DFT results

With DFT (PBE), we obtain for Au1 In1 Sb2 (space group P3m1) a density of 7.030 g/cm³, a mean distance to the nearest neighbour of 2.742 Å, a lattice constant a of 4.383 Å, a lattice constant c of 7.884 Å and a mean distance from the Au site to its 4 nearest neighbours of 2.717 Å. With DFT (PBE), we obtain for Au2SiS3 (space group Cc) a density of 5.298 g/cm³, a mean distance to the nearest neighbour of 2.215 Å, a lattice constant a of 7.140 Å, a lattice constant b of 15.09 Å, a lattice constant c of 6.033 Å and a β of the conventional cell of 91.39 °. With DFT (r2SCAN), we obtain for B3 Ga1 Sb6 Sc2 (space group P3m1) a density of 5.540 g/cm³, a mean distance to the nearest neighbour of 2.429 Å, a lattice constant a of 3.716 Å, a lattice constant c of 23.13 Å and a mean distance from the Sc site to its 4 nearest neighbours of 2.937 Å. With DFT (PBEsol), we obtain for Ge1 O6 Sr2 Ti1 (space group P-3m1) a density of 5.046 g/cm³, a mean distance to the nearest neighbour of 2.075 Å, a lattice constant a of 5.510 Å, a lattice constant c of 4.903 Å and a mean distance from the Ti site to its 6 nearest neighbours of 1.969 Å.